* TiV(PO4)2 (No. 1): r²SCAN+U 2p-projected electron count per O site in the occupied bands 5.0, mean energy of the filled oxygen 2p states measured from the valence band edge -5.51 eV
* Fr2In2(Te4O10)(TeO3)2 (No. 2): DFT (r2SCAN) 5s-projected electron count per In site in the occupied bands 0.5, mean energy of the filled indium 5s states measured from the valence band edge -5.24 eV, 5p-projected electron count per In site in the occupied bands 0.8, mean energy of the filled indium 5p states measured from the valence band edge -3.71 eV, 5s-projected electron count per Te site in the occupied bands 1.3, mean energy of the filled tellurium 5s states measured from the valence band edge -7.99 eV
* SrCo4Ge6 (No. 121): DFT (r2SCAN) 3d-projected electron count per Co site in the occupied bands 8.0, centroid of the occupied Co 3d PDOS (E_F = 0) -2.07 eV, 4s-projected electron count per Ge site in the occupied bands 1.5, centroid of the occupied Ge 4s PDOS (E_F = 0) -8.97 eV, 4p-projected electron count per Ge site in the occupied bands 2.8, centroid of the occupied Ge 4p PDOS (E_F = 0) -3.73 eV
* Rb2Sc2Bi2S (No. 139): r²SCAN+rVV10 4p-projected electron count per Rb site in the occupied bands 6.0, centroid of the occupied Rb 4p PDOS (E_F = 0) -12.21 eV, 3d-projected electron count per Sc site in the occupied bands 1.7, centroid of the occupied Sc 3d PDOS (E_F = 0) -2.53 eV, 6s-projected electron count per Bi site in the occupied bands 1.8, centroid of the occupied Bi 6s PDOS (E_F = 0) -10.20 eV
* SrAuScSe3 (Cmcm): DFT (r2SCAN) 5d-projected electron count per Au site in the occupied bands 9.6, mean energy of the filled gold 5d states measured from the valence band edge -4.17 eV, 3d-projected electron count per Sc site in the occupied bands 1.6, 4p-projected electron count per Se site in the occupied bands 4.9, mean energy of the filled selenium 4p states measured from the valence band edge -2.90 eV
* C14H14BrNO3 (No. 2): r²SCAN+rVV10 2p-projected electron count per C site in the occupied bands 2.7, mean energy of the filled carbon 2p states measured from the valence band edge -5.14 eV, 1s-projected electron count per H site in the occupied bands 0.7, mean energy of the filled hydrogen 1s states measured from the valence band edge -5.40 eV, 2p-projected electron count per O site in the occupied bands 4.5, mean energy of the filled oxygen 2p states measured from the valence band edge -3.94 eV
* C3H6N14O2 (No. 2): r²SCAN+rVV10 2p-projected electron count per N site in the occupied bands 3.1, mean energy of the filled nitrogen 2p states measured from the valence band edge -4.83 eV
* K3Pu2ZrSe6 (No. 12): r²SCAN+rVV10 4p-projected electron count per Se site in the occupied bands 4.7, centroid of the occupied Se 4p PDOS (E_F = 0) -3.55 eV
* Ca2Ag2Zn (No. 127): DFT (r2SCAN) 4d-projected electron count per Ag site in the occupied bands 9.9, centroid of the occupied Ag 4d PDOS (E_F = 0) -5.28 eV, 3d-projected electron count per Zn site in the occupied bands 10, centroid of the occupied Zn 3d PDOS (E_F = 0) -7.27 eV
* Ra3TcO6 (No. 12): DFT (r2SCAN) 4d-projected electron count per Tc site in the occupied bands 4.4, mean energy of the filled technetium 4d states measured from the valence band edge -5.27 eV, 2p-projected electron count per O site in the occupied bands 5.1, mean energy of the filled oxygen 2p states measured from the valence band edge -3.18 eV
* ZrSnSeS3 (No. 31): r²SCAN+rVV10 4d-projected electron count per Zr site in the occupied bands 2.5, 5s-projected electron count per Sn site in the occupied bands 1.2, mean energy of the filled tin 5s states measured from the valence band edge -7.84 eV, 5p-projected electron count per Sn site in the occupied bands 2.0, 4p-projected electron count per Se site in the occupied bands 4.4, mean energy of the filled selenium 4p states measured from the valence band edge -1.94 eV
* C4H10ClNO (No. 2): r²SCAN+rVV10 2p-projected electron count per C site in the occupied bands 2.8, mean energy of the filled carbon 2p states measured from the valence band edge -4.82 eV, 1s-projected electron count per H site in the occupied bands 0.7, mean energy of the filled hydrogen 1s states measured from the valence band edge -5.40 eV, 2p-projected electron count per O site in the occupied bands 4.5, mean energy of the filled oxygen 2p states measured from the valence band edge -3.38 eV
* CsCuTiSe3 (No. 11): r²SCAN+rVV10 5p-projected electron count per Cs site in the occupied bands 6.0, mean energy of the filled cesium 5p states measured from the valence band edge -9.21 eV, 3d-projected electron count per Cu site in the occupied bands 9.7, mean energy of the filled copper 3d states measured from the valence band edge -2.67 eV, 3d-projected electron count per Ti site in the occupied bands 2.6, mean energy of the filled titanium 3d states measured from the valence band edge -2.95 eV
* Cs2H2As2O7 (No. 15): DFT (r2SCAN) 4p-projected electron count per As site in the occupied bands 1.3, mean energy of the filled arsenic 4p states measured from the valence band edge -4.24 eV, 2p-projected electron count per O site in the occupied bands 5.0, mean energy of the filled oxygen 2p states measured from the valence band edge -2.03 eV
* YMn6Ge6 (No. 71): DFT (r2SCAN) 4d-projected electron count per Y site in the occupied bands 2.4, centroid of the occupied Y 4d PDOS (E_F = 0) -3.23 eV, 3d-projected electron count per Mn site in the occupied bands 5.9, centroid of the occupied Mn 3d PDOS (E_F = 0) -2.13 eV, 4s-projected electron count per Ge site in the occupied bands 1.4, centroid of the occupied Ge 4s PDOS (E_F = 0) -9.02 eV
* Sc2OsGa (No. 123): DFT (r2SCAN) 3d-projected electron count per Sc site in the occupied bands 1.9, centroid of the occupied Sc 3d PDOS (E_F = 0) -2.06 eV, 5d-projected electron count per Os site in the occupied bands 7.1, centroid of the occupied Os 5d PDOS (E_F = 0) -2.13 eV, 4s-projected electron count per Ga site in the occupied bands 1.2, centroid of the occupied Ga 4s PDOS (E_F = 0) -6.52 eV
* C22H20F12HgN4P2 (P-1): r²SCAN+rVV10 2p-projected electron count per N site in the occupied bands 3.1, mean energy of the filled nitrogen 2p states measured from the valence band edge -5.87 eV, 1s-projected electron count per H site in the occupied bands 0.7, mean energy of the filled hydrogen 1s states measured from the valence band edge -5.62 eV, 5d-projected electron count per Hg site in the occupied bands 9.8, mean energy of the filled mercury 5d states measured from the valence band edge -5.93 eV
* K2PaIr3O12 (No. 5): DFT (r2SCAN) 3p-projected electron count per K site in the occupied bands 6.0, centroid of the occupied K 3p PDOS (E_F = 0) -13.09 eV, 6d-projected electron count per Pa site in the occupied bands 1.6, centroid of the occupied Pa 6d PDOS (E_F = 0) -3.97 eV, 5f-projected electron count per Pa site in the occupied bands 1.5, centroid of the occupied Pa 5f PDOS (E_F = 0) -2.46 eV
* C20H20N4O6S2 (P-1): r²SCAN+rVV10 2p-projected electron count per N site in the occupied bands 3.9, mean energy of the filled nitrogen 2p states measured from the valence band edge -6.05 eV, 3p-projected electron count per S site in the occupied bands 1.5, mean energy of the filled sulfur 3p states measured from the valence band edge -6.71 eV
* GdVOSe2 (C2/m): DFT (r2SCAN) 5d-projected electron count per Gd site in the occupied bands 1.3, centroid of the occupied Gd 5d PDOS (E_F = 0) -4.29 eV, 4f-projected electron count per Gd site in the occupied bands 7.1, centroid of the occupied Gd 4f PDOS (E_F = 0) -5.42 eV, 3d-projected electron count per V site in the occupied bands 3.5, centroid of the occupied V 3d PDOS (E_F = 0) -2.15 eV
* FeZnSb6 (No. 12): r²SCAN+rVV10 3d-projected electron count per Fe site in the occupied bands 7.0, centroid of the occupied Fe 3d PDOS (E_F = 0) -1.84 eV, 3d-projected electron count per Zn site in the occupied bands 9.9, centroid of the occupied Zn 3d PDOS (E_F = 0) -7.64 eV, 5s-projected electron count per Sb site in the occupied bands 1.8, centroid of the occupied Sb 5s PDOS (E_F = 0) -9.36 eV
* Mn2VGe (No. 225): DFT (r2SCAN) 4p-projected electron count per Ge site in the occupied bands 3.5, centroid of the occupied Ge 4p PDOS (E_F = 0) -4.39 eV
* NaNdSe2 (No. 166): r²SCAN+rVV10 5d-projected electron count per Nd site in the occupied bands 1.8, 4p-projected electron count per Se site in the occupied bands 4.9, mean energy of the filled selenium 4p states measured from the valence band edge -1.45 eV
* Ge3AsP2 (No. 12): r²SCAN+rVV10 4s-projected electron count per Ge site in the occupied bands 1.3, mean energy of the filled germanium 4s states measured from the valence band edge -9.69 eV, 4p-projected electron count per Ge site in the occupied bands 2.5, 4s-projected electron count per As site in the occupied bands 1.7, mean energy of the filled arsenic 4s states measured from the valence band edge -10.79 eV, 4p-projected electron count per As site in the occupied bands 3.4
* Gd2GeB2O8 (No. 60): DFT (r2SCAN) 5d-projected electron count per Gd site in the occupied bands 1.1, mean energy of the filled gadolinium 5d states measured from the valence band edge -2.55 eV, 4f-projected electron count per Gd site in the occupied bands 7.1, mean energy of the filled gadolinium 4f states measured from the valence band edge -2.12 eV, 4s-projected electron count per Ge site in the occupied bands 0.6, mean energy of the filled germanium 4s states measured from the valence band edge -7.13 eV
* CsSi2P3 (No. 15): DFT (r2SCAN) 5p-projected electron count per Cs site in the occupied bands 6.0, mean energy of the filled cesium 5p states measured from the valence band edge -8.65 eV, 3p-projected electron count per Si site in the occupied bands 2.4, 3p-projected electron count per P site in the occupied bands 3.9, mean energy of the filled phosphorus 3p states measured from the valence band edge -2.66 eV
* V9Au2Al (No. 47): DFT (r2SCAN) 3d-projected electron count per V site in the occupied bands 4.0, centroid of the occupied V 3d PDOS (E_F = 0) -1.49 eV, 5d-projected electron count per Au site in the occupied bands 9.4, centroid of the occupied Au 5d PDOS (E_F = 0) -5.98 eV, 3p-projected electron count per Al site in the occupied bands 2.7, centroid of the occupied Al 3p PDOS (E_F = 0) -2.76 eV
* K2Zn3(SeO3)4 (C2/c): DFT (r2SCAN) 2p-projected electron count per O site in the occupied bands 5.0, mean energy of the filled oxygen 2p states measured from the valence band edge -2.62 eV
* CrNbMoO6 (No. 15): r²SCAN+U 2p-projected electron count per O site in the occupied bands 4.9, mean energy of the filled oxygen 2p states measured from the valence band edge -4.14 eV
* KLuGe2O6 (No. 15): DFT (r2SCAN) 3p-projected electron count per K site in the occupied bands 6.0, mean energy of the filled potassium 3p states measured from the valence band edge -10.88 eV, 5d-projected electron count per Lu site in the occupied bands 1.2, mean energy of the filled lutetium 5d states measured from the valence band edge -2.59 eV, 4f-projected electron count per Lu site in the occupied bands 14, mean energy of the filled lutetium 4f states measured from the valence band edge -1.31 eV
* Ba2Y(CO3)2F3 (No. 60): DFT (r2SCAN) 5p-projected electron count per Ba site in the occupied bands 5.9, mean energy of the filled barium 5p states measured from the valence band edge -10.21 eV, 4d-projected electron count per Y site in the occupied bands 1.1, mean energy of the filled yttrium 4d states measured from the valence band edge -3.47 eV, 2p-projected electron count per C site in the occupied bands 1.4, mean energy of the filled carbon 2p states measured from the valence band edge -5.60 eV
* Sr8Ag2Au (No. 12): DFT (r2SCAN) 4d-projected electron count per Ag site in the occupied bands 9.9, centroid of the occupied Ag 4d PDOS (E_F = 0) -5.10 eV, 5d-projected electron count per Au site in the occupied bands 9.9, centroid of the occupied Au 5d PDOS (E_F = 0) -5.08 eV